Hf(OiPr)4 adsorbed on dried amorphous SiO2, with strained, exposed Si and 1.4 free OH per nm², undissociated, 0.34 molecules/nm² by r2SCAN+rVV10 (remark: one small patch, and a learned potential made the glass; the surface is metastable, as it has a lower form; at best metastable, as a reacted form is lower in r2SCAN+rVV10) => Bader charge on the adsorbate (net, positive for electron loss) -0.01 e, vacuum level shift upon adsorption -0.93 eV
YCo₂B₂ (I4/mmm, no. 139), cell and coordinates from the r²SCAN meta-GGA by PBEsol + Boltzmann transport with a constant mean free path (remark: the same calculation in r2SCAN missed its lab check) => ordinary Hall effect (OHE) coefficient in a weak a-axis magnetic field at 295 K (negative for electrons) 1.58 ×10⁻¹⁰ m³/C, ordinary weak-field Hall coefficient at 295 K with the field along the c axis (negative for electron-like carriers) 3.21 ×10⁻¹⁰ m³/C, ordinary R_H at 295 K (low-field limit, directional average, negative if electron-like) 2.12 ×10⁻¹⁰ m³/C
the gas-phase dissociation Ti(SH)3⁻ → Ti(SH)2⁻ + SH by ωB97M-V//ωB97X-D3(BJ) (remark: not checked against measurements; a ground state's spin is unsure) => energy change on dissociation at 0 K 3.85 eV
vacant O site in amorphous In–Ga–Zn oxide (In:Ga:Zn = 2:1:3), average over sites by DD-PBE0 (remark: a learned potential made the glass; not checked against measurements; leaves out sites that trap nothing, so probably too deep for the whole film; some of its traps are shallow in r2SCAN, and may ionise in a larger cell) => (0/+2) CTL below the CBM 0.07 eV, energy separation E_C − E_T for the +2/0 transition, each charge state having made any downhill hop -0.19 eV, +2/0 thermodynamic charge-state transition level below the conduction band minimum, one site for both charges 0.29 eV
initially clean Rh(111) after adsorption of 1.3 H atoms per nm², removal of one surface atom as Rh(g), 0.75 nm² surface cell by RPBE//r2SCAN+rVV10 (remark: not checked against measurements; an upper bound; its electronic state is in doubt; r2SCAN+rVV10's magnetism here may be an artefact) => removal energy at the easiest site found, with any ligands taken from the surface 6.09 eV
C54-titanium disilicide, relaxed using the r2SCAN functional, a the shortest axis and c the longest by hybrid DFT (HSE06) => ballistic conductance per unit area across the (001) plane 0.522 ×10¹⁵ S/m², ballistic conductance per unit area across the (100) plane 0.644 ×10¹⁵ S/m², ballistic conductance per unit area across the (010) plane 0.578 ×10¹⁵ S/m², ballistic conductance per unit area across the (110) plane 0.632 ×10¹⁵ S/m², ballistic conductance per unit area across the (101) plane 0.619 ×10¹⁵ S/m², ballistic conductance per unit area across the (011) plane 0.598 ×10¹⁵ S/m²
amorphous InGaZnO₄ with a low mass density of 5.24 g cm⁻³, O atom (bonded to 3 Ga; 3.20 Å from the defect) at an O vacancy (charge +2; the missing O was bonded to 1 In, 1 Ga and 1 Zn; nearest metals In at 2.6 Å, Zn at 2.9 Å and Zn at 3.4 Å) by LAK on r2SCAN geometries (remark: such values missed their lab check; a learned potential made the glass; includes a lasting rearrangement of the glass) => C_Q (e²qQ/h) of ¹⁷O 3.80 MHz
MeSO3H adsorbed on Co(0001), with a full layer of H in fcc hollows, undissociated, 1.19 molecules/nm² by r2SCAN+rVV10 => Bader charge on the adsorbate (net, positive for electron loss) -0.04 e, change in work function on adsorption (ΔΦ) 0.75 eV, adsorbate magnetic moment, Hirshfeld spin analysis, magnitude 0.00 Bohr magnetons
silicon (100) surface in the 2×1 reconstruction with one fluorine atom at each end of every dimer, etch step (*O)2(*SiF)SiF + HF(g) → (*O)2SiF2 + *SiHF (HF breaking the Si-Si dimer bond; O inserted in two of its back bonds), 1.18 nm² surface cell by HSE06-D3(BJ)//r2SCAN+rVV10 with a CCSD(T) cluster correction (remark: not checked against measurements) => reactant adsorption energy (negative if bound) -0.23 eV, ΔE_rxn from isolated reactants to product -2.08 eV
α-aluminum(III) oxide (R-3c, no. 167), Hᵢ–Oᵢ center, charge 0, spin 1/2, about C1 symmetry, nucleus: Al with 6 O at 1.80 to 2.24 Å, 1.8 Å from the atom with the most spin by r2SCAN on HSE06 geometries (remark: this charge is never the stable one) => ²⁷Al nuclear quadrupole coupling constant (NQCC) 7.72 MHz, Voronoi spin population of the atom -0.005 electrons
neutral complex [CrO₂Cl₂(H₂O)₂] in water, oct., spin mult. 1 by B3LYP-D4/C-PCM with 12 explicit outer waters => mean bond length ⟨Cr–Cl⟩ 2.298 Å, mean bond length ⟨Cr–O_oxo⟩ 1.561 Å, average Cr–OH₂ bond length 2.205 Å, number of hydrogen bonds accepted from the solute by outer-shell water molecules 4, number of H-bonds accepted by the solute from the outer waters 3
the gas-phase reaction RuBr → Ru + Br by a collision-limit estimate on r2SCAN-D4//PBE0-D3(BJ) (remark: not checked against measurements; spin-orbit coupling is treated only roughly) => maximum possible log10 k∞ at 200 °C, k∞ in s⁻¹ -18.9, maximum possible log10 k∞ at 300 °C, k∞ in s⁻¹ -13.1, maximum possible log10 k∞ at 400 °C, k∞ in s⁻¹ -8.9
Ru(10-10) (clean surface), surface Ru atom (bonded to 8 Ru; level with the surface's top heavy atom; one of 8 alike) by r2SCAN+rVV10 => minimum Ru–Ru bond length 2.59 Å, maximum Ru–Ru bond length 2.70 Å
overall reaction MoO₂Cl₂(g) + 5 SiH₂Cl₂(g) = MoSi₂(s) + 3 SiCl₂(g) + 6 HCl(g) + 2 H₂O(g) by optB88-vdW//rev-vdW-DF2 (remark: this method missed its lab check, putting depositions too far uphill) => ZPE-uncorrected reaction energy (electronic energies only) 6.94 eV, reaction free energy at 200 °C with each gas at 1 bar 3.82 eV, reaction free energy at 300 °C with each gas at 1 bar 3.16 eV, reaction free energy at 400 °C with each gas at 1 bar 2.50 eV
F-loss channel forming MoF₂⁻ in DEA to gaseous MoF₃ by ωB97M-V//ωB97X-D3(BJ) (remark: not checked against measurements; a ground state's spin is unsure) => thermodynamic energy threshold E_thr at 0 K 4.16 eV
gas-phase dissociation AlCl2(NMe2) → AlCl2 + NMe2 by B2GP-PLYP-D3(BJ)//ωB97X-D3(BJ) (remark: not checked against measurements) => bond cleavage energy at 0 K 4.01 eV
C₂H₄ adsorbed on Ir(111), surface cell area 1.03 nm² by RPBE//rev-vdW-DF2 (remark: a forced packing, past saturation) => ΔE_ads per adsorbate (mean, 7.8 nm^-2, negative = exothermic) 0.50 eV
gaseous SiH(OH)3, name: trihydroxysilane by ωB97M-V//ωB97X-D3(BJ) => O 2p component of the MO emptied upon vertical ionization 72 %, H 1s component of the MO emptied upon vertical ionization 22 %, RMS radius of the orbital vacated by vertical ionization 1.8 Å
Br-covered Ge(100) at 9.4 Br atoms/nm², starting from the clean p(2×2) buckled-dimer surface, reaction Br(g) → Br(surface), 1.28 nm² surface cell by r2SCAN+rVV10 (remark: this method missed its lab check on metals; a rebuilt layer, which a real surface needn't reach) => avg. reaction energy, zero to current coverage -2.76 eV
amorphous 1:1:2 indium-gallium-zinc oxide, Ga atom (with a share of the trapped electrons; neighbours O at 1.88, 1.88 and 1.93 Å; nearest metal Ga at 2.68 Å; 1.57 Å from the defect) at an O vacancy (charge 0; the missing O was bonded to 2 Ga and 1 Zn; nearest metals Ga at 1.6 Å, Ga at 1.6 Å, Zn at 2.4 Å, Zn at 3.2 Å and Zn at 3.6 Å) by DFT (r2SCAN) (remark: a learned potential made the glass) => s-electron gain inside the atomic sphere vs. the same atom with no defect 0.07
Ga–As bond cleavage in GaCl₂(H₂O)-AsH₂ (a cluster model of GaAs) by HCl in aqueous solution, pathway with the new ligand coordinating to the metal first, 3 additional explicit waters, preformed etchant complex at 1 mol/L by r2SCAN-D4/SMD//B3LYP-D4 (remark: this method missed its lab check; the change with temperature is unreliable; the metal has fewer neighbors than in many solids, so may react far more easily than its film; the metal may hold too few waters; ωB97M-V's barriers on metals are below measured ones) => decadic logarithm of the Eyring–Polanyi rate per bond in s⁻¹ at 80 °C with the pre-formed etchant complex at 1 mol dm⁻³ 4.9
amorphous Si3N4 with 4.3 NH2 and 4.3 NH per nm², full inhibitor layer of hexanethiol (bound by HexSH → C6H13S* + H*, opening a bond of the surface), 1.16 nm² cell, 2.6 molecules per nm² by rev-vdW-DF2//r2SCAN+rVV10 (remark: r2SCAN+rVV10 missed its lab check on layers' densities and losses; one patch of a glass that a learned potential made; sensitive to the site; the slab has a lower form; this layer may not form) => average ΔE of reaction per molecule -1.03 eV, adsorption reaction energy of the weakest-bound molecule in the layer (negative = exothermic) -0.63 eV
ZrO2 (P42/nmc), Ru on Zr's site by r2SCAN with HSE06 band edges (remark: such peaks were too low in GaN) => free-to-bound emission peak (radiative electron capture, initial q = +1) 2.24 eV
beta-gallium sesquioxide (C2/m, no. 12), Sn_Ga, at the 4i position with 6 O nearest neighbours, average bond length 2.00 Å, with elemental reservoirs by rev-vdW-DF2 with HSE06 band edges (remark: not checked against measurements) => defect formation energy at mid-gap 0.24 eV, q minimizing the formation energy E_f(q) at E_F = E_g/2 above the VBM 1 e
amorphous In-Ga-Zn oxide (In:Ga:Zn = 4:2:3), O atom (bonded to 2 In and 1 Ga at 1.87 to 2.14 Å), defect-free, quenched sample 2 by DFT (r2SCAN) (remark: such values missed their lab check; a learned potential made the glass; the sign means little, as η is near 1) => C_Q (e²qQ/h) of ¹⁷O 4.31 MHz, η_Q 0.95
zirconium boride (P6/mmm, no. 191), AlB₂ structure, sheared on the (11-22) plane in the [11-2-3] direction, all other stresses zero by DFT-PBEsol (remark: past the first instability in r2SCAN) => τ_true at shear strain γ = 38.5% 45.2 GPa
bare W(110) slab, reaction [C5H14NSi]* + SiH2(NEt2)2 → NEt2* + [C5H14NSi]SiH2(NEt2)* (SiH2(NEt2)2 = bis(diethylamino)silane) at a full inhibitor layer of (dimethylamino)trimethylsilane (bound by SiMe3(NMe2) → SiC5H14N* + ½ H2; 2.0 per nm²), 1.48 nm² supercell by rev-vdW-DF2//r2SCAN+rVV10 (remark: not checked against measurements; from a constrained structure, not a true saddle) => transition-state energy referenced to the reactants at infinite separation 3.35 eV, activation barrier relative to the adsorbed state 3.92 eV
zinc-blende indium monoantimonide, B_Sb by DD-RSH-CAM (remark: a further charge may be stable; this method missed its lab check) => most positive stable charge 0.00 e, minimum stable charge state -2 e
bare Mo(110) slab, MoO2Cl2 adsorbed on a full inhibitor layer of C6H6 (bound by C6H6 → C6H5* + ½ H2; 2.6 per nm²), 1.54 nm² supercell by transition-state theory on optB88-vdW//r2SCAN+rVV10 (remark: not checked against measurements; it binds more strongly between the inhibitors; with estimated vibrations) => Arrhenius activation energy of molecular desorption at 400 °C 1.36 eV, log10 of the rate coefficient for molecular desorption in s⁻¹ at 250 °C 5.1, log10 of the rate coefficient for molecular desorption in s⁻¹ at 400 °C 8.0, log10 of the rate coefficient for molecular desorption in s⁻¹ at 550 °C 9.9
freestanding (111)-oriented film of cubic HfO₂ (P-43m, 5 cation layers thick), pristine surface, fixed symmetry by r2SCAN+rVV10 (remark: not checked against measurements; keeps its phase only while its symmetry is held) => effective co-ordination number of cation layer 1, counting inwards from the face whose vacuum level is higher 6.5, effective co-ordination number of cation layer 2, counting inwards from the face whose vacuum level is higher 7.4, effective co-ordination number of cation layer 3, counting inwards from the face whose vacuum level is higher 7.3, effective co-ordination number of cation layer 4, counting inwards from the face whose vacuum level is higher 7.4, effective co-ordination number of cation layer 5, counting inwards from the face whose vacuum level is higher 6.6
clean (100)-oriented TiN surface, reaction SiMe2(NMe2)2 → C6H17N2Si* + H* (by C-H scission, with the H going to the surface's N; SiMe2(NMe2)2 = bis(dimethylamino)dimethylsilane), 1.16 nm² periodic slab, gas held at 10 Pa by transition-state theory on optB88-vdW//r2SCAN+rVV10 (remark: r2SCAN+rVV10 missed its lab check on sticking probabilities; with estimated vibrations) => log10 of the forward rate constant from the adsorbed state (s⁻¹) at 250 °C -1.6
amorphous 1:3:2 indium-gallium-zinc oxide, O atom (bonded to 1 In, 1 Ga and 1 Zn; 3.36 Å from the defect) at interstitial H (charge -1; as H on metal; nearest metals Zn at 1.8 Å, In at 1.8 Å, Ga at 2.6 Å, Zn at 2.9 Å and Zn at 3.0 Å) by HSE06 on r2SCAN geometries (remark: such values missed their lab check; a learned potential made the glass; usually not the lowest form at this charge) => C_Q (e²qQ/h) of ¹⁷O 5.97 MHz